Computed values

[r2SCAN] hexagonal La2Ca3GeSb3 [P6_3/mcm]: cell volume per atom = 31.8 Å3/atom
[r2SCAN] Ti5W2B10C2 [R-3m]: net spin moment = 0.00 Bohr magnetons per atom